Computed values

## gas-phase dissociative electron attachment e⁻ + CF3COF → CF3 + FCO⁻ (much stretched), parent molecule: trifluoroacetyl fluoride
PBE0-D3(BJ)//ωB97X-D3(BJ) results
remark: not checked against measurements
thermochemical threshold E_th(0 K): 1.63 eV

## gas-phase dissociative electron attachment e⁻ + PH2(NEtMe) → PH2⁻ + NEtMe
CCSD(T)//ωB97X-D3(BJ) results
remark: not checked against measurements
thermochemical threshold E_th(0 K): 1.56 eV

## CH₂F⁻ + CHF₂CF₂ fragmentation channel in DEA to gaseous CHF₂CF₂CH₂F, parent molecule: 1,1,2,2,3-pentafluoropropane
r²SCAN-D4//ωB97X-D3(BJ) results
remark: not checked against measurements
thermochemical threshold E_th(0 K): 3.67 eV